With r2SCAN+U, we obtain for the lithium cadmium neptunium oxide LiCdNp$_2$O$_8$ (Cmm2, No. 35) a mean Bader basin volume (Li) of 3.5 Å³, a mean Bader basin volume (Cd) of 13.9 Å³, a mean Bader basin volume (Np) of 14.1 Å³ and a mean Bader basin volume (O) of 14.2 Å³. Calculations on the lanthanum copper germanide LaCu$_3$Ge (Cmcm, No. 63) with r²SCAN yield a mean Bader basin volume (La) of 21.4 Å³, a mean Bader basin volume (Cu) of 15.5 Å³ and a mean Bader basin volume (Ge) of 20.4 Å³. With r²SCAN, we obtain for the Ba-Rh-Pt compound BaRhPt (Imma, No. 74) a mean Bader basin volume (Ba) of 21.5 Å³, a mean Bader basin volume (Rh) of 19.1 Å³ and a mean Bader basin volume (Pt) of 21.3 Å³. With r2SCAN+rVV10, we obtain for C$_9$H$_{14}$Cl$_2$OTi (P2$_1$, No. 4) a mean Bader basin volume (Ti) of 8.6 Å³, a mean Bader basin volume (H) of 6.5 Å³, a mean Bader basin volume (C) of 10.1 Å³, a mean Bader basin volume (O) of 11.5 Å³ and a mean Bader basin volume (Cl) of 30.6 Å³. Calculations on CuAu2F6 (C2/c) with r²SCAN yield a mean Bader basin volume (Cu) of 9.1 Å³, a mean Bader basin volume (Au) of 18.5 Å³ and a mean Bader basin volume (F) of 13.5 Å³. With r²SCAN, we obtain for Cs4B9S9 (P-1) a mean Bader basin volume (Cs) of 39.8 Å³, a mean Bader basin volume (B) of 5.6 Å³ and a mean Bader basin volume (S) of 34.5 Å³. With r2SCAN+rVV10, we obtain for Rb$_4$Br$_3$F (P2/c, No. 13) a mean Bader basin volume (Rb) of 29.1 Å³, a mean Bader basin volume (Br) of 46.9 Å³ and a mean Bader basin volume (F) of 22.7 Å³. Calculations on ZrCo6Sn6 (P6/mmm) with r²SCAN yield a mean Bader basin volume (Zr) of 15.6 Å³, a mean Bader basin volume (Co) of 13.1 Å³ and a mean Bader basin volume (Sn) of 19.7 Å³.